| crystal | symmetry | case | theory | result |
|---|---|---|---|---|
| RhNiAl2 | #225 | - | HSE03+SOC | DOS within ~0.2 eV of E_F 0.489 states/eV per atom; average v_F 6.045 10⁵ m/s |
| Li2HgSiSe4(100) surface | #121 | film 14.3 angstroms in thickness | HSE06 | γ_surf 0.42 J/m² |